According to r²SCAN+rVV10, NbCoTe2 (space group P3m1, #156) has a modulus of the niobium nuclear quadrupole coupling e²Qq/h of 25.6 MHz and a frequency of the uppermost Nb NQR line of 4.26 MHz.